Formula  Space group  System  Functional  Remark  Cell volume per atom [A^3/atom]
LiCuBr2  No. 115  -0.75% biaxial strain in the (001) plane  PBE+D3  doubtful: it relaxed to a cell whose proportions differ from the given one's by over 8%  22.0
Co2NiSi6  No. 164  -  PET-OMat-S (machine-learned potential)  -  12.9
ordered Ga0.5Al0.5P  No. 115  -1.2% biaxial strain in the (110) plane  PET-OMAD-S (machine-learned potential)  -  20.1
Co3Ni2Si10  No. 139  -  PET-OMat-S (machine-learned potential)  -  12.9
PtPd  No. 141  -  PET-OMAD-S (machine-learned potential)  -  14.7
ordered CdSe0.5S0.5  No. 31  +0.5% biaxial strain in the (001) plane  DFT (r2SCAN)  -  27.2
SnGeSi2O8  No. 143  +1.6% biaxial strain in the (0001) plane  DFT (PBE)  -  18.8
TaNbMo3  R3m  +2.4% uniaxial strain along [1-100]  DFT (PBE)  -  16.8
Pb2FeNbO6  No. 123  -  DFT (r2SCAN)  -  12.8
GeBi4Te7  No. 164  +3% biaxial strain in the (0001) plane  rev-vdW-DF2  -  34.4
KLaHf2O6  No. 38  -  DFT (r2SCAN)  -  13.7
Ca4CI4  No. 139  -  DFT (r2SCAN)  -  29.8